compound & space group & system & theory & remark & result \\
\hline
Ti5Al2C3 & R-3m & r2SCAN structure & HSE06 & - & resistivity–mean free path product for transport along a, constant-λ approximation 13.9 ×10⁻¹⁶ Ω m²; ρ₀λ product along c (constant mean free path approximation) 81.3 ×10⁻¹⁶ Ω m²; ρλ product (constant mean free path, from the direction-averaged conductivity) 19.2 ×10⁻¹⁶ Ω m² \\
CuBe & Pm-3m & r2SCAN structure & r2SCAN & - & ρ₀λ figure of merit in the constant-mean-free-path approximation 6.35 ×10⁻¹⁶ Ω m² \\
D022 HfGa$_{3}$ & - & - & r2SCAN & not checked against measurements & resistivity–mean free path product for transport along a, constant-λ approximation 14.5 ×10⁻¹⁶ Ω m²; ρ₀λ product along c (constant mean free path approximation) 16.3 ×10⁻¹⁶ Ω m²; directionally averaged resistivity–mean free path product, constant-λ approximation 15.0 ×10⁻¹⁶ Ω m² \\
ZrCo2Si2 & I4/mmm & r2SCAN structure & r2SCAN+SOC & - & resistivity–mean free path product for transport along a, constant-λ approximation 16.9 ×10⁻¹⁶ Ω m²; ρ₀λ product along c (constant mean free path approximation) 8.73 ×10⁻¹⁶ Ω m²; ρλ product (constant mean free path, from the direction-averaged conductivity) 12.9 ×10⁻¹⁶ Ω m² \\